First-principles data

| compound | space group | theory | remark | result |
|---|---|---|---|---|
| Cs3Na(O2)4 | I-42m | r2SCAN | - | mean electron mass 15.00 m_e |
| Fr2TaI6 | I4/mmm | r2SCAN+rVV10 | - | sizes of spin moments (with spin-orbit coupling, Ta) 0.64 μB; net spin moment (with spin-orbit coupling) 0.96 μB per formula unit |
| La2Au5Sn3 | C2/c | r2SCAN | - | nearest neighbours (Au–Sn) 2.63 Å; nearest neighbours (La–Au) 3.35 Å |
| SrMgSbBr | R-3m | r2SCAN + SOC | - | valence spin splitting 0.00 meV; valence spin splitting coefficient α 0.00 eV Å; conduction spin splitting 0.00 meV; conduction spin splitting coefficient α 0.00 eV Å |
| La2O2(O2) | Immm | r2SCAN | - | electron density of states mass 1.9 m_e; effective density of conduction states at 300 K 6.5e+19 per cm³; distance to the next conduction band 1.09 eV; hole mass 1.8 m_e; hole density of states mass 1.8 m_e; effective density of valence states at 300 K 6.1e+19 per cm³ |
| Ba2Ni3Ge2 | Pmma | r2SCAN | - | absorption of a small sphere in water (400 to 700 nm) 24 μm²/μm³; absorption of a small sphere in water (700 to 1350 nm) 6.1 μm²/μm³ |
| Li2GeSe3 | Cc | r2SCAN shifted to the HSE06 gap | - | refractive index at long wavelengths 2.33; electronic permittivity 5.43; refractive index at 589 nm 2.55; birefringence at long wavelengths 0.075; birefringence at 589 nm 0.194; onset of direct absorption at 1 per μm 2.24 eV |
| C12H32Cl2CuN4O8 | P-1 | r2SCAN+rVV10 | - | gap slope with pressure -12.5 meV/GPa; theoretical gap slope with log volume 0.16 eV; theoretical least direct gap slope with log volume 0.47 eV; hydrostatic bulk modulus 12.6 GPa |
| CaFe2Al2B | P4/mmm | r2SCAN | - | states at the Fermi level 0.45 per eV per atom |
| SrLa2Pt2 | P4/mbm | r2SCAN | - | resistivity times mean free path along worst axis 22.5 ×10⁻¹⁶ Ω m² |
| BaCa2LaIn4 | R-3m | r2SCAN | metallic, and in good metals electrons carry most of the heat | bulk over shear modulus 1.92; longitudinal sound speed 3.39 km/s; transverse sound speed 1.88 km/s; mean sound speed 2.09 km/s; Debye temperature 197 K; minimum lattice thermal conductivity 0.40 W/(m K) |
| K2AuBr2Cl2 | Fmmm | r2SCAN+rVV10 | - | net moment 0.00 μB/atom |